r2SCAN+rVV10 predicts that initially bare Cu2O(111) with 2.4 O per nm² removed and 2 Cl put in place of each (1.24 nm² supercell) (remark: a rebuilt layer, which a real surface needn't reach; from a provisional projection) has an arithmetic mean of the Cl-Cu ICOHP over added Cl atoms bonded to 2 Cu of -2.29 eV and a mean ICOBI per Cl–Cu bond, added Cl with 2 Cu neighbors of 0.33.